Calculated properties

| crystal | space group | case | method | remark | result |
|---|---|---|---|---|---|
| MnGe(10-10) surface | P6/mmm, No. 191 | 7.2 Å film | r²SCAN+rVV10 | doubtful: it includes the strain energy of another functional's geometry | surface formation energy 1.6 J m⁻² |
| Mg₂SnZnO₄ | Pmm2, No. 25 | zinc-site aluminum (Al_Zn), 1 in 4 | HSE06+D3(BJ) | - | computed largest Eg near the Fermi energy 1.228 eV; computed ε(lowest unoccupied) − ε(highest occupied) 0.000 eV |